DFT results

Ge(100)-(2×1), with one OH and one H on each dimer, and every OH on the same side of the row, band of the O-H stretch of OH bonded to Ge (one mode per cell) at the reacting site after the step O-H* + HfCl4 → O-HfCl3* + HCl, 1.3 nm² cell by PBEsol (remark: not checked against measurements; the product may have lower forms) => infrared intensity (per cell, field normal to the surface) 21 km/mol
Si vacancy near the SiO2/relaxed Si0.75Ge0.25(001) interface, 1.2 Å into the Si0.75Ge0.25 from interface 1, at a site bonded to 1 Ge + 1 O + 2 Si, Fermi level at the VBM of Si0.75Ge0.25, against Si by r2SCAN (remark: one site in one model; includes a wider rearrangement of the stack; not checked against measurements) => formation energy (charge +2) 4.41 eV
hydrogenated amorphous silicon (a-Si:H) containing 10% hydrogen (H12Si108 supercell), reaction Si-H + CH3OH → Si-OCH3 + H2 of one molecule with one Si-H bond, at one 1.49 Å bond picked for a low product, with the attacked Si bonded to 1 H and 3 Si, and the leaving H to 1 Si, before the molecule comes by r2SCAN+rVV10 (remark: a learned potential made the glass) => Bader charge of the attacked Si 0.75 e, Bader charge of the leaving H -0.62 e
NiAl3 in Pnma, no. 62, cementite-type structure, axes c < a < b, in tension along [001], other stresses relaxed by RPBE => true tensile stress (at 15% tensile strain) 8.75 GPa, true tensile stress (at 17.5% tensile strain) 8.49 GPa